Computed values

1. rhombohedral RbNaSnSbBr [R3m, #160]: HSE06+D3 V/N 32.1 Å³/atom
2. monoclinic Ti7O11 [C2/m, #12]: DFT-r2SCAN V/N 10.6 Å³/atom
3. Hf4Te3Se3S2 [P3m1]: DFT-r2SCAN V/N 28.5 Å³/atom
4. Ag2Zn3ThTe2O12 [I41/acd]: DFT-r2SCAN V/N 12.9 Å³/atom
5. orthorhombic LiYB4 [Cmmm, #65]: DFT-r2SCAN V/N 10.2 Å³/atom
6. hexagonal Hf2S [P63/mmc, #194]: DFT-r2SCAN V/N 19.4 Å³/atom
7. orthorhombic MgCoRhS4 [Imma, #74]: DFT-r2SCAN V/N 17.5 Å³/atom
8. Ni2FeS3 [Pnma]: DFT-r2SCAN V/N 14.3 Å³/atom